Computed values

crystal, system, theory, remark, result
HF adsorbed on the (110) facet of tetragonal-phase MoSi2 terminated by molybdenum and silicon, -, detailed balance with unit sticking on r2SCAN+rVV10//rev-vdW-DF2, the same calculation in rev-vdW-DF2 missed its lab check on binding energies, log10 of the desorption rate constant in s⁻¹ (200 °C) 10.0; log10 of the desorption rate constant in s⁻¹ (300 °C) 10.7; log10 of the desorption rate constant in s⁻¹ (400 °C) 11.2
bare Ru(0001), "reaction [C5H14NSi]* + HfCp2Cl2 → Cl* + [C5H14NSi]Hf(C5H5)2Cl* (HfCp2Cl2 = dichlorobis(cyclopentadienyl)hafnium) at a full inhibitor layer of (dimethylamino)trimethylsilane (bound by SiMe3(NMe2) → SiC5H14N* + ½ H2; 1.9 per nm²), 1.57 nm² cell, gas at 10 Pa", transition-state theory on rev-vdW-DF2//r2SCAN+rVV10, not checked against measurements; an unconfirmed saddle; with estimated vibrations, log10 of the rate constant of the reaction from the adsorbed state in s⁻¹ (250 °C) -2.8
Si(100)-(2×1):Cl with one Cl per dimer atom, "reaction Cl* + PH2(tBu) → PH(tBu)* + HCl (PH2(tBu) = (tert-butyl)phosphine), in-plane cell area 1.18 nm², pressure of the gas 10 Pa", transition-state theory on rev-vdW-DF2//r2SCAN+rVV10, this method missed its lab check on sticking probabilities; a higher saddle may lie on the way; the saddle may be that of another motion, "log10 of the net rate per site in s⁻¹, ignoring competing reactions (150 °C) -11.6; log10 of the net rate per site in s⁻¹, ignoring competing reactions (250 °C) -9.7; log10 of the net rate per site in s⁻¹, ignoring competing reactions (350 °C) -8.4; log10 of the net rate per site in s⁻¹, ignoring competing reactions (450 °C) -7.4"
"Ir(111), with a quarter layer of O in fcc hollows (2×2)", "F atom (bonded to Ir of the surface; one of 2 alike) of reacted F2 (split into 2 × F (on Ir)), coverage 0.98 per nm²", r2SCAN ΔSCF on r2SCAN+rVV10 geometries, "its lab check passed, but had no case like this; other products may be lower", "core-level F 1s binding energy (from the Fermi level, calibrated to one measured line) 681.77 eV"
one W atom on a free-standing octahedral (1T) PtSe2 monolayer missing one Se atom from its upper face, at the minimum-energy position, r2SCAN+rVV10, a lower state that displaces an atom of the sheet isn't counted, height above the sheet's mid-plane 0.08 Å; Bader charge of W 1.43 e; Hirshfeld moment of W 0.00 μB; net spin moment 0 μB; shortest W-Pt distance 2.34 Å; shortest W-Se distance 2.52 Å
"SiCl2I_ad → SiCl2_ad + I_ad on TiSi2(021) (C49 phase, Si termination, axes b > c > a)", -, rev-vdW-DF2, -, Si-I distance in the transition state (breaking bond) 3.57 Å; magnitude of the transition state's imaginary frequency (rigid slab) 110 cm-1; net Bader charge on the adsorbate in the transition state -0.69 e; zero-point correction to the forward barrier -0.01 eV
gallium(III) nitride (GaN), "B replacing Ga paired with the N self-interstitial, spin-1/2 center with charge 0, near-Cs symmetry", DD-PBE0 on HSE06 geometries, -, net spin on all the B atoms 0.00 electrons; net spin on all the Ga atoms 0.05 electrons; net spin on all the N atoms 0.95 electrons
C2H2 on CH3C-precovered Rh(111) (4.0 CH3C/nm²), in-plane cell area 1.01 nm², rev-vdW-DF2, -, shortest bond from adsorbate C to surface Rh 2.00 Å; C-H bond length within the adsorbate 1.10 Å; C-C bond length within the adsorbate 1.39 Å
the gas-phase dissociative ionization e⁻ + SiOBr → SiBr + O⁺ + 2 e⁻, -, ωB97M-V//ωB97X-D3(BJ), not checked against measurements, thermochemical threshold energy at 0 K 19.35 eV
gas-phase reaction Hf(CH3O)3Cp + SiH3OH → Hf(OSiH3)(CH3O)3 + CpH, "second reactant: a molecular model of a lone silanol, in its smallest model; surface modeled: silica", transition-state theory with Eckart tunneling on ωB97M-V//ωB97X-D3(BJ), not checked against measurements, "log10 of the reaction probability per collision (100 °C, high-pressure limit) -12.0; log10 of the reaction probability per collision (200 °C, high-pressure limit) -10.8; log10 of the reaction probability per collision (300 °C, high-pressure limit) -10.0; log10 of the reaction probability per collision (400 °C, high-pressure limit) -9.4"
Fe3C-type Pt3Si, "relaxed using the r2SCAN functional, c the shortest axis and b the longest", LAK + Boltzmann transport with a constant mean free path, not checked against measurements, "transverse orbital magnetoresistance Δρ/ρ (averaged over three axes, with field times mean free path at 100 T nm) 4.4 %; transverse orbital magnetoresistance Δρ/ρ (averaged over three axes, with field times mean free path at 1000 T nm) 100 %; longitudinal orbital magnetoresistance Δρ/ρ (averaged over three axes, with field times mean free path at 100 T nm) 2.8 %; longitudinal orbital magnetoresistance Δρ/ρ (averaged over three axes, with field times mean free path at 1000 T nm) 39 %"
fivefold site on the (01-12) surface of GaF3, "reaction Ga* + 3 F* + HNMe2(g) → Ga vacancy + GaF2(NMe2)(g) + HF(g) at a top Ga atom (originally bonded to 5 F), surface area of 2.01 nm² per cell", ωB97M-V//r2SCAN+rVV10, r2SCAN+rVV10 missed its lab check on which materials etch, overall reaction energy per atom removed 4.76 eV